According to PBEsol+U, an Ag atom occupying a Cu lattice site (Ag(Cu)) in quadruple perovskite SrCu3Sn4O12 (substitution level 1/6) (remark: doubtful: the moment doesn't fit the electron count, so bands are partly filled on this k-mesh) has a net spin magnetisation per cell of 4.984 Bohr magnetons and a largest on-site spin moment of 0.727 Bohr magnetons. At the HSE level, As substituting for S in WMoS2Te2 in P-6m2 (1 in 8) (remark: doubtful) shows a net spin magnetisation per cell of 0.500 Bohr magnetons and a largest on-site spin moment of 0.072 Bohr magnetons.